Calculated properties

crystal; case; functional; remark; energy relative to the bulk β (C2/m) phase and free H2O at 0 K [meV per cation]; E(parent) − E(β, C2/m) [meV per cation]
a free-standing (10-10) film of 10 cation layers cut from α (corundum, R-3c) Ga2O3; indexed on a 5.0 × 5.0 × 13.4 Å cell, with 3 H2O taken up on each face per 67 Å² cell; r2SCAN on r2SCAN+rVV10 geometries; not checked against measurements; 137.3; 28.6